Simulation summary

Q: What does r2SCAN meta-GGA give for macedonite (PbTiO₃) (+1% (100) biaxial strain) (remark: doubtful: two programs disagree under PBEsol)?
A: The lattice constant c is 4.531 Å.
In the lab, unstrained PbTiO3 (tetragonal perovskite, P4mm) shows a = 3.902, c = 4.156 Å (single crystal, 298 K, neutron diffraction).

Q: What does r2SCAN meta-GGA give for Ti₄Zn (I4/mmm) (+2.4% (100) biaxial strain)?
A: The lattice constant c is 20.39 Å, the density is 5.008 g/cm³, the mean distance to the nearest neighbour is 2.826 Å, the shortest distance from Zn to its first shell of neighbours is 2.824 Å, the longest distance from Zn to its first shell of neighbours is 2.953 Å and the strain normal to the (100) plane is -1.902 %.

Task: estimate the r2SCAN meta-GGA result for stannite Cu2HgSiTe4 (I-42m) (-0.8% uniaxial strain along [100]).
Answer: lattice constant c 11.88 Å, density 6.432 g/cm³, mean distance to the nearest neighbour 2.595 Å, shortest distance from Cu to its first shell of neighbours 2.569 Å, longest distance from Cu to its first shell of neighbours 2.570 Å and mean transverse strain 0.307 %
As measured, unstrained Cu2HgSiTe4 (stannite, I-42m) has a density of 6.551 g/cm³ (300 K, X-ray). As measured, unstrained Cu2HgSiTe4 (tetragonal, I-42m) has c = 11.835 Å.

Q: What does DFT (PBEsol) give for In₂PbI₄ (C2/m) (remark: doubtful)?
A: The lattice constant c is 8.807 Å.

Task: estimate the r2SCAN meta-GGA result for ZrTiNbGa (Cmm2) (remark: doubtful: two programs disagree under PBEsol).
Answer: lattice constant c 6.351 Å

Q: What does r2SCAN meta-GGA give for Be₂Mg₂Se₃Te (R3m) ([1-100] axis strained uniaxially by +2%)?
A: The lattice constant c is 40.18 Å, the density is 3.828 g/cm³, the mean distance to the nearest neighbour is 2.373 Å, the shortest distance from Te to its first shell of neighbours is 2.676 Å, the longest distance from Te to its first shell of neighbours is 2.746 Å and the mean transverse strain is -0.515 %.

Task: estimate the r2SCAN meta-GGA result for Pb4SiGe3 (Pmm2) (remark: doubtful: two programs disagree under PBEsol).
Answer: lattice constant c 15.96 Å

Q: What does r2SCAN meta-GGA give for Pb2SnSe2Te (P-3m1) (+1.5% biaxial strain in the (10-10) plane)?
A: The lattice constant c is 10.97 Å, the density is 7.323 g/cm³, the mean distance to the nearest neighbour is 3.095 Å, the shortest distance from Te to its first shell of neighbours is 3.247 Å, the longest distance from Te to its first shell of neighbours is 3.253 Å and the strain normal to the (10-10) plane is -1.295 %.